DFT results

DFT (r2SCAN) gives the (0001) surface of TiBeB in P63/mmc a specific surface energy of 2.83 J m⁻².
r2SCAN+rVV10 gives In3 Mg2 in Cmmm an atomic volume of 23.1 Å3/atom.